rev-vdW-DF2 predicts that an antiparallel SnS2/HfS2 heterobilayer (SnS2 on top) sliding from AbC AcB to AbC BaC stacking (stacking order: bottom → top, anions: uppercase, in-plane lattices: strained to match) (remark: not checked against measurements) has a lattice constant of 3.645 Å, a change in the electrostatic potential step (top vacuum minus bottom vacuum) of -67.0 mV and an out-of-plane 2D switchable polarisation (magnitude of ΔPz/2) of 0.297 pC/m.
rev-vdW-DF2 gives a stack of MoSe2, MoSe2 and WSe2 (bottom to top) in AbA BcB CaC stacking (sites lettered from the bottom, anions in capitals, strained to a common lattice) (remark: not checked against measurements) a lattice constant of 3.296 Å, an interlayer binding energy Eb per interface of 22.53 meV/Å², an electrostatic potential step Δφ across the slab (vacuum above minus below) of -67.8 mV and a vertical 2D polarization (up is positive) of -0.600 pC/m.
LDA gives a 5-layer stack of WSe2 in AbA CaC BcB CaC AbA stacking (sites lettered from the bottom, anions in capitals) (remark: not checked against measurements) a cell parameter a (kept at the isolated-layer value) of 3.252 Å, an electrostatic potential step Δφ across the slab (vacuum above minus below) of 0.0 mV and a vertical 2D polarization (up is positive) of 0.000 pC/m.
LDA predicts that an α-In2Se3 monolayer (biaxial strain: +2%, starting geometry for relaxation: polar, metal coordination: 4 (bottom), 6 (top)) (remark: not checked against measurements) has a lattice constant of 4.064 Å, a thickness d (outermost atomic plane to outermost atomic plane) of 6.59 Å, a height of the middle anion above the metals' mean of 0.442 Å, a vertical 2D polarization (up is positive) of -10.92 pC/m, a step in the planar-averaged electrostatic potential, upper vacuum minus lower of -1.233 V and a mean in-plane 2D stress (positive if tensile) of 1.85 N/m.
LDA gives a 0°-aligned H-MoTe2 bilayer undergoing interlayer slip from AbA BcB to AbA CaC (compressive normal stress of 1 GPa across the layers, letters run bottom to top, capital letters denote anions) (remark: not checked against measurements) a cell parameter a (kept at the isolated-layer value) of 3.465 Å, a change in the electrostatic potential step (top vacuum minus bottom vacuum) of 169.6 mV, an out-of-plane 2D switchable polarisation (magnitude of ΔPz/2) of 0.751 pC/m, a barrier to relative in-plane translation of the layers of 37.77 meV per unit cell, a sliding energy barrier per unit area of 3.633 meV/Å² and a maximum lateral force per unit area during interlayer sliding of 926 MPa.
LDA predicts that 5L-WS2 in the AbA/CaC/AcA/CbC/BcB stacking configuration (stacking sequence read from the bottom up, capital letters denote anions) (remark: not checked against measurements) has a cell parameter a (kept at the isolated-layer value) of 3.131 Å, an electrostatic potential step Δφ across the slab (vacuum above minus below) of 0.8 mV and a vertical 2D polarization (up is positive) of 0.007 pC/m.
r²SCAN+rVV10 predicts that 5-layer MoS2 with AbA BcB AbA CaC AcA stacking (stacking sequence read from the bottom up, capital letters denote anions) has a cell parameter a (kept at the isolated-layer value) of 3.171 Å.
r²SCAN+rVV10 predicts that a parallel bilayer of GaSe-type AlS on H-MoTe2 sliding from AbA BccB to AbA CaaC stacking (stacking order: bottom → top, anions: uppercase, in-plane lattices: strained to match) (remark: not checked against measurements) has a lattice constant of 3.547 Å, a biaxial strain of the H-MoTe2 layer of 0.3 %, a biaxial strain of the GaSe-type AlS layer of -0.28 %, a change in the electrostatic potential step (top vacuum minus bottom vacuum) of -3.9 mV, an out-of-plane 2D switchable polarisation (magnitude of ΔPz/2) of 0.017 pC/m and an interlayer binding energy (in AbA BccB stacking) of 17.23 meV/Å².